- orthorhombic CoFeF₆ (Imma, no. 74): r2SCAN+U total magnetic moment per atom 0.12 μ_B/atom
- cryolite (sodium aluminum hexafluoride): HSE06 theoretical VBM–CBM gap 9.18 eV
- hexagonal KHgAs (P6₃/mmc, no. 194): the RPA on formation and cohesion (on PBEsol's orbitals) (remark: from grey As) formation energy E_f at the RPA level -0.39 eV atom⁻¹
- CoAl3O6 (R3): r2SCAN+U volume 8.5 Å³/atom